Formula & System & Method & Remark & Donor level (+/0) below E$_c$ [eV] & Donor level (+/0) above E$_v$ [eV] \\
\hline
nitrogen substituting for oxygen in amorphous InGaZnO$_4$ & average of 3 substituted O sites with 2 Ga and 1 Zn neighbors & HSE06 & a learned potential made the glass; not checked against measurements, and a related check on crystals missed; a single hole may be bound too weakly & 0.95 & 1.55 \\